1. Hg2O4Si [Fddd]: DFT-r2SCAN volume 14 Å³/atom